DFT results

According to r2SCAN+rVV10, K₄TlI₅ in #87 has an electron mass (along c) of 0.16 m_e.